DFT results

* YPd2Au6 (C2/m): r²SCAN (remark: metallic, and in good metals electrons carry most of the heat) B/G ratio 4.16, vl 3.47 km s⁻¹, shear-wave speed cs 1.48 km s⁻¹, average sound speed v_avg 1.67 km s⁻¹, Debye temperature θD 191 K, amorphous limit of the lattice thermal conductivity 0.53 W/m·K
* SrNb(BO3)2 (P-1, #2): r²SCAN B/G ratio 2.76, vl 6.31 km s⁻¹, shear-wave speed cs 3.12 km s⁻¹, average sound speed v_avg 3.50 km s⁻¹, Debye temperature θD 455 K, amorphous limit of the lattice thermal conductivity 1.3 W/m·K
* mullite-type GdMn2O5: r2SCAN+U B/G ratio 1.99, vl 6.70 km s⁻¹, shear-wave speed cs 3.68 km s⁻¹, average sound speed v_avg 4.10 km s⁻¹, Debye temperature θD 545 K, amorphous limit of the lattice thermal conductivity 1.6 W/m·K
* Ta3FeRu2 (Cmmm, #65): r²SCAN (remark: metallic, and in good metals electrons carry most of the heat) B/G ratio 2.86, vl 5.03 km s⁻¹, shear-wave speed cs 2.46 km s⁻¹, average sound speed v_avg 2.76 km s⁻¹, Debye temperature θD 331 K, amorphous limit of the lattice thermal conductivity 0.90 W/m·K
* LaNi3Pd2 (P6/mmm, #191): r²SCAN (remark: metallic, and in good metals electrons carry most of the heat) B/G ratio 2.59, vl 4.76 km s⁻¹, shear-wave speed cs 2.40 km s⁻¹, average sound speed v_avg 2.70 km s⁻¹, Debye temperature θD 319 K, amorphous limit of the lattice thermal conductivity 0.84 W/m·K
* BaCuScSeS2 (Cmcm): r²SCAN B/G ratio 3.00, vl 4.18 km s⁻¹, shear-wave speed cs 2.01 km s⁻¹, average sound speed v_avg 2.26 km s⁻¹, Debye temperature θD 238 K, amorphous limit of the lattice thermal conductivity 0.57 W/m·K
* Ti3Pt2Ga4 (C2/m, #12): r²SCAN (remark: metallic, and in good metals electrons carry most of the heat) B/G ratio 1.97, vl 5.06 km s⁻¹, shear-wave speed cs 2.79 km s⁻¹, average sound speed v_avg 3.11 km s⁻¹, Debye temperature θD 370 K, amorphous limit of the lattice thermal conductivity 0.95 W/m·K
* Ti3Co4Al (P4/mmm, #123): r²SCAN (remark: metallic, and in good metals electrons carry most of the heat) B/G ratio 1.66, vl 6.81 km s⁻¹, shear-wave speed cs 3.93 km s⁻¹, average sound speed v_avg 4.37 km s⁻¹, Debye temperature θD 555 K, amorphous limit of the lattice thermal conductivity 1.5 W/m·K
* Zn2InAs2 (P-3m1, #164): r²SCAN (remark: metallic, and in good metals electrons carry most of the heat) B/G ratio 2.57, vl 3.80 km s⁻¹, shear-wave speed cs 1.93 km s⁻¹, average sound speed v_avg 2.16 km s⁻¹, Debye temperature θD 234 K, amorphous limit of the lattice thermal conductivity 0.56 W/m·K
* BaCu2Zn5 (Immm, #71): r²SCAN (remark: metallic, and in good metals electrons carry most of the heat) B/G ratio 2.37, vl 3.37 km s⁻¹, shear-wave speed cs 1.75 km s⁻¹, average sound speed v_avg 1.96 km s⁻¹, Debye temperature θD 221 K, amorphous limit of the lattice thermal conductivity 0.55 W/m·K
* C18H22CuN4O8S2 (P-1, #2): r2SCAN+rVV10 B/G ratio 2.11, vl 4.16 km s⁻¹, shear-wave speed cs 2.24 km s⁻¹, average sound speed v_avg 2.50 km s⁻¹, Debye temperature θD 360 K, amorphous limit of the lattice thermal conductivity 1.1 W/m·K
* C9H13FN6O3 (P-1, #2): r2SCAN+rVV10 B/G ratio 2.32, vl 4.19 km s⁻¹, shear-wave speed cs 2.19 km s⁻¹, average sound speed v_avg 2.45 km s⁻¹, Debye temperature θD 356 K, amorphous limit of the lattice thermal conductivity 1.1 W/m·K
* Sc2PdGe3 (Cm, #8): r²SCAN (remark: metallic, and in good metals electrons carry most of the heat) B/G ratio 3.57, vl 4.62 km s⁻¹, shear-wave speed cs 2.09 km s⁻¹, average sound speed v_avg 2.35 km s⁻¹, Debye temperature θD 268 K, amorphous limit of the lattice thermal conductivity 0.72 W/m·K
* Sr3Ca4Sn4 (Immm, #71): r²SCAN B/G ratio 1.67, vl 3.84 km s⁻¹, shear-wave speed cs 2.21 km s⁻¹, average sound speed v_avg 2.46 km s⁻¹, Debye temperature θD 224 K, amorphous limit of the lattice thermal conductivity 0.43 W/m·K
* AgRhTe4 (P2/m, #10): r2SCAN+rVV10 (remark: metallic, and in good metals electrons carry most of the heat) B/G ratio 1.63, vl 3.19 km s⁻¹, shear-wave speed cs 1.85 km s⁻¹, average sound speed v_avg 2.06 km s⁻¹, Debye temperature θD 206 K, amorphous limit of the lattice thermal conductivity 0.44 W/m·K
* RbEr(SeO3)Cl2 (P21/c, #14): r²SCAN B/G ratio 2.07, vl 3.53 km s⁻¹, shear-wave speed cs 1.91 km s⁻¹, average sound speed v_avg 2.14 km s⁻¹, Debye temperature θD 221 K, amorphous limit of the lattice thermal conductivity 0.50 W/m·K